Computed values

[r2SCAN+rVV10] vacuum-separated ZrO2 (011) slab containing 8 cation planes and constructed from the non-centrosymmetric orthorhombic structure (space group Pca2_1), polar axis along c, 1 × (O → 2 F) per face per 38 Å² cell, face polarity as cut (remark: not checked against measurements; the film left that phase as it relaxed, and what it became depends on the search): average Bader charge per cation in cation layer 1 from the P+ surface = 2.66 e, average Bader charge per cation in cation layer 2 from the P+ surface = 2.69 e, average Bader charge per cation in cation layer 3 from the P+ surface = 2.68 e, average Bader charge per cation in cation layer 4 from the P+ surface = 2.68 e, average Bader charge per cation in cation layer 5 from the P+ surface = 2.69 e, average Bader charge per cation in cation layer 6 from the P+ surface = 2.68 e